First-principles data

| Compound | Symmetry | Case | Method | Remark | Energy of substitution [eV] |
|---|---|---|---|---|---|
| Zn₇S₄Se₂Te | #160 | In dopant on a Zn site (In_Zn) (site 5 of 7), substituted fraction x = 1/21 | DFT (r2SCAN) | - | 1.88 |
| RhAsI | #156 | Sn dopant on an As site (Sn_As), substituted fraction x = 1/9 | SevenNet-l3i5 (machine-learned potential) | doubtful: it includes the strain energy of another functional's geometry | -0.15 |